Simulation summary

Cs2HgSn (P-62m) | r2SCAN+rVV10 | ρ 5.01 g/cc | E_compound − E_competing phases 124 meV atom⁻¹ | cohesive energy (E_coh) 1.68 eV/atom | total density of states (TDOS) at E_F 0.25 per eV per atom
ScOsC2 (Cmcm) | r²SCAN | magnetic moment per atom 0.07 μB/atom
orthorhombic Cs₂Rb₂BiH (Cmc2₁, no. 36) | r2SCAN+rVV10 | ρ 4.19 g/cc | E_compound − E_competing phases 22 meV atom⁻¹ | cohesive energy (E_coh) 1.78 eV/atom
monoclinic HfO2 (P21/c) | r2SCAN+rVV10 | ρ 10.20 g/cc | cohesive energy (E_coh) 7.99 eV/atom; vs experimental value: density = 10.108 g/cm³ (monoclinic, baddeleyite type, 298 K, X-ray density), cohesive energy = 7.6959 eV per atom (monoclinic, 0 K)